{"compound": "nitrided SiO2 layer on (001)-oriented Si", "system": "Si atom (bonded to 3 O at 1.62 to 1.65 Å and 1 N at 1.74 Å; 4.4 Å into the amorphous SiO2 from the interface) in a stack", "method": "PBEsol ΔSCF on HSE06 geometries", "remark": "atoms' shifts narrowly missed their lab check; one small model of the interface; the frozen core made Si's shifts 12% too large in test molecules; includes this model's interface dipole", "Si 2p core-electron binding energy shift (ΔCEBE), with the average inside the silicon set to zero [eV]": 3.80, "initial-state ΔBE(Si 2p) vs. mean line in the Si interior [eV]": 1.71, "core-hole screening contribution to the Si 2p shift with respect to the average line inside the elemental silicon [eV]": 2.09}